Calculated properties

Within PBEsol, the point defect In_{Cd} in Mg2SnCdSe4 (P4/mmm, #123) (1 in 4) is found to have a ΔE_sub of 0.21 eV.
Within PBEsol, In substituting for Al in NiCuAl (I4mm) (1 in 9) is found to have a ΔE_sub of 1.37 eV.
Within PBEsol, the point defect Cu_{Mn} in MnAu (Pm-3m, #221) (1 in 16) (remark: not the ground state) is found to have a ΔE_sub of -0.29 eV.
Within PET-OMat-S+D3(BJ) (machine-learned potential), the point defect P_{S} in Ga2SeS (P6_3mc, #186) (under -1.5% of biaxial strain in the (0001) plane, 1 in 8) is found to have a ΔE_sub of 1.66 eV.
The point defect P_{O} in pyrite-type HAlO2 (1 in 16) was studied in r²SCAN (remark: doubtful), where its ΔE_sub equals 8.92 eV.
Within PET-OMat-S (machine-learned potential), Cu substituting for Zn in ZnN2H4Se (P21) (1 in 4) is found to have a ΔE_sub of 1.60 eV.
The point defect Ta_{Ti} in Sr2PbTiO6 (P4mm, #99) (1 in 4) was studied in PBE, where its ΔE_sub equals -0.20 eV.
The point defect Mg_{Sb} in GeSb2Te4 (R-3m, #166) (1 in 8) was studied in PET-MAD-S 1.6 (machine-learned potential), where its ΔE_sub equals -1.17 eV.
Within PBEsol, the point defect Zn_{Al} (site 1 of 2) in TiNbRu4Al2 (P4/mmm, #123) (1 in 8) is found to have a ΔE_sub of 1.74 eV.
Within PBE+D3(BJ), the point defect In_{W} (site 3 of 3) in TaW3S4Se4 (P3m1, #156) (1 in 9) is found to have a ΔE_sub of 4.09 eV.
Within r²SCAN, the point defect As_{Se} (site 2 of 3) in Mo2Se3Te (P3m1, #156) (under -1.5% of biaxial strain in the (0001) plane, 1 in 27) (remark: doubtful: it includes the strain energy of another functional's geometry) is found to have a ΔE_sub of 1.56 eV.
The point defect As_{O} (3-fold site) in ZrGeO4 (F222, #22) (under +1.5% of biaxial strain in the (110) plane (on the ordered crystal's own axes), 1 in 20) was studied in r²SCAN (remark: doubtful: it includes the strain energy of another functional's geometry), where its ΔE_sub equals 6.55 eV.
Within LDA, the point defect Te_{Sb} (site 1 of 7) in Ga4Al3Sb7 (Cm, #8) (1 in 21) (remark: doubtful: it includes the strain energy of another functional's geometry) is found to have a ΔE_sub of 0.16 eV.
Within PBEsol, Ge substituting for Al (next to 1 Cu and 6 Pt) in Pt3CuAl4 (R3) (1 in 16) is found to have a ΔE_sub of 1.65 eV.
Zr substituting for Y in C15 YIr2 (Fd-3m) (1 in 8) was studied in PBEsol, where its ΔE_sub equals 0.40 eV.
Within PBEsol, the point defect C_{N} (next to 3 Mo and 3 W) in WMo3N4 (P-3m1, #164) (1 in 16) is found to have a ΔE_sub of 0.43 eV.